| compound | system | theory | remark | energy of the heaped or upright form less the flat-lying form [eV] |
|---|---|---|---|---|
| Au_5 cluster on the clean ZrN(100) surface | unreacted with the surface | RPBE | the same calculation in r2SCAN+rVV10 missed its lab check; a larger cell may hold a lower, longer shape; the program warned about an electronic state | 0.87 |